Compound & Space group & Case & Functional & Remark & Result \\
\hline
monoclinic ZrO2 & P21/c & interstitial N & HSE06 & a lower state may be missing; the host's gap may be too narrow; this method missed its lab check & triple donor level (3+/2+) above E_v 1.23 eV; triple donor level (3+/2+) below E_c 4.04 eV; double donor level (2+/+) above E_v 2.15 eV; double donor level (2+/+) below E_c 3.11 eV; transition level (+/-) above E_v 2.56 eV; transition level (+/-) below E_c 2.70 eV \\
lone iridium atom on a free-standing one-layer 1H-TaS2 membrane with one vacant S column (two S atoms missing) & - & where it lands & rev-vdW-DF2 & the same calculation in r2SCAN+rVV10 missed its lab check & distance from the sheet's mid-plane 1.18 Å \\
isolated neutral Sr–Bi diatomic system & - & lowest electronic state found, spin-unrestricted & scalar-relativistic r2SCAN & - & twice the total spin projection (2S_z) at 0.9 Å 1; twice the total spin projection (2S_z) at 1 Å 1; twice the total spin projection (2S_z) at 1.1 Å 1; twice the total spin projection (2S_z) at 1.2 Å 1; twice the total spin projection (2S_z) at 1.3 Å 1; twice the total spin projection (2S_z) at 1.4 Å 1 \\
Rh(CH2CHCH2)2(CH2CHCH)* → Rh(CH2CHCH2)2* + CH2CHCH* reaction on silicon-terminated MnP-type RhSi(011) (axes b < a < c) & - & - & optB88-vdW//rev-vdW-DF2 & the same calculation in rev-vdW-DF2 missed its lab check; the saddle has no imaginary mode on a rigid slab; the barrier may be too low, as DFT didn't follow the whole path & transition-state energy relative to the adsorbed reactant 0.68 eV \\
HF-covered InP(110) (0.7 HF/nm², initially bare) & - & 1.47 nm² cell & r2SCAN+rVV10 & - & pre-modification mean Bader charge of surface In that becomes bonded to 1 added F 0.87 e; mean Bader charge of surface In bonded to 1 added F, after modification 1.25 e; average initial length of the In–P back bonds left unbroken by the modification, for surface In atoms that bond to 1 added F 2.512 Å; post-modification average In–P back-bond distance (unbroken bonds) at surface In sites with 1 added F 2.566 Å \\
β-Si3N4 & - & H_i, charge -1, Cs symmetry, local vibrational mode: the highest of 3 & PBEsol at r2SCAN's lattice & - & vibrational frequency in the harmonic approximation 2008 cm⁻¹ \\
gaseous Ni(allyl) & - & name: (allyl)nickel & ωB97M-V//ωB97X-D3(BJ) & - & Ni 4s character of the excess-electron orbital in the relaxed anion 65 %; C 2p character of the excess-electron orbital in the relaxed anion 5 %; proportion of the additional electron's orbital in the relaxed negative ion not described by the free atoms' occupied shells 26 %; rms radius of the added electron's orbital at the anion equilibrium geometry 2.5 Å \\
ZrO2 in the tetragonal P42/nmc structure with La replacing 6.25% of the cations, charge-balanced by vacancies on 1.56% of the O sites & - & clamped to the polar phase's (001) plane at -2% biaxial strain, in its own lowest orientation, one quasi-random Zr30La2O63 cell & r2SCAN+rVV10 & this method missed its lab check; functionals disagree widely & mean static dielectric constant at fixed strain 68.9; out-of-plane static dielectric constant at fixed strain, with the fourfold axis along the film normal 20.5; smallest principal component of the clamped static dielectric tensor 20.4; intermediate principal low-frequency dielectric constant at constant strain, ionic plus electronic 51.1; largest principal low-frequency dielectric constant, clamped (fixed strain) 135.2 \\
SiH3(NEt2) adsorbed on bare Cu(111) & - & coverage 1.14 per nm², intact & r2SCAN+rVV10 & - & net Bader charge of the adsorbate -0.09 e; ΔΦ -1.23 eV \\
a-InGaZnO4 with 6.9 OH/nm² & - & etch step *Ga + *OH + HCl(g) + H2O(g) → *Ga-Cl + H2O(g) + H2O(g) (HCl turning OH into H2O, with H2O as the proton's relay, with its Cl going to Ga), 1.16 nm² cell & ωB97M-V//r2SCAN+rVV10 & not checked against measurements; one patch of a glass that a learned potential made; the surface is metastable, as it has a lower form & co-adsorption energy of both molecules before reaction (negative if bound) -0.96 eV; reaction energy from the separated reactants to the separated products -0.78 eV; lowest reaction energy found among the sites, separated reactants to separated products -0.82 eV; reaction energy before product desorption, relative to the separated reactants -1.82 eV; E_des,total (both gaseous products) 1.04 eV \\
a-Al2O3 (7.2 OH/nm²) & - & surface O atom (bonded to H and Al, and to Ti of the adsorbate; 0.3 Å below the adsorbate-free surface's top heavy atom) beside intact adsorbed TiCl4, coverage 0.90 per nm² & HSE06 ΔSCF on r2SCAN+rVV10 geometries & its lab check passed, but had no case like this; one small patch, and a learned potential made the glass; the surface is metastable, as it has a lower form & O 1s binding energy (referenced to the vacuum level of the adsorbate-free surface, calibrated to one measured line) 537.34 eV; O 1s binding energy shift relative to the substrate peak 1.35 eV \\
atomic Cl adsorbed on Si-terminated C54-TiSi2(111) precovered with 4.4 CH3CH(CH3)O per nm² & - & 1.36 nm² cell & rev-vdW-DF2 & this method missed its lab check on clean surfaces; the surface itself rearranges; the layer has a lower arrangement that the search missed; the search may have missed a lower arrangement of the layer & surface binding energy of the adsorbate, E_b (negative if bound) -3.22 eV; ΔΔE_ads vs. clean surface (positive = weaker binding) 0.08 eV \\
adsorbed Cl on the H-saturated Ge(111) surface, one H per surface Ge atom & - & coverage 0.80 per nm² & r2SCAN+rVV10 & at best metastable, as a reacted form is lower in r2SCAN+rVV10; a bond of the surface opens & net Bader charge of the adsorbate -0.58 e; shift in the local vacuum level above the surface upon adsorption 0.30 eV; absolute Hirshfeld spin moment of the adsorbate 0.04 Bohr magnetons \\
reaction W((CH3)3CN)(N(CH3)2)* → W((CH3)3CN)* + N(CH3)2* on W(110) & - & - & harmonic transition-state theory on rev-vdW-DF2 & this method missed its lab check on barriers & log10 k_fwd (s⁻¹) at 200 °C 0.3; log10 k_fwd (s⁻¹) at 300 °C 2.5; log10 k_fwd (s⁻¹) at 400 °C 4.1 \\
isolated neutral Mo–In diatomic system & - & lowest electronic state found, relative to the separate atoms & scalar-relativistic PBE0 & not checked against measurements & pair interaction energy at an interatomic distance of 1.4 Å 46.08 eV; pair interaction energy at an interatomic distance of 1.5 Å 30.96 eV; pair interaction energy at an interatomic distance of 1.6 Å 20.63 eV; pair interaction energy at an interatomic distance of 1.8 Å 8.953 eV; pair interaction energy at an interatomic distance of 2 Å 3.576 eV; pair interaction energy at an interatomic distance of 2.2 Å 0.916 eV \\
amorphous mixed oxide of indium, gallium and zinc in the atomic proportions 1:3:2 & - & O atom (bonded to 3 In and 1 Zn; 3.12 Å from the defect) at an O vacancy (charge +2; the missing O was bonded to 1 In and 2 Ga; nearest metals Ga at 2.2 Å, In at 2.6 Å, Ga at 3.0 Å, Zn at 3.4 Å and In at 3.5 Å) & r2SCAN & not checked against measurements; a learned potential made the glass; includes a lasting rearrangement of the glass; without the cell's charged background, about 0.2 eV higher per unit of positive charge; with the core hole its sign may differ & O 1s binding energy shift in the initial-state approximation, relative to the O mean in the pristine film -0.07 eV; O 1s binding energy shift without final-state effects, relative to the same atom in the absence of the defect 0.04 eV \\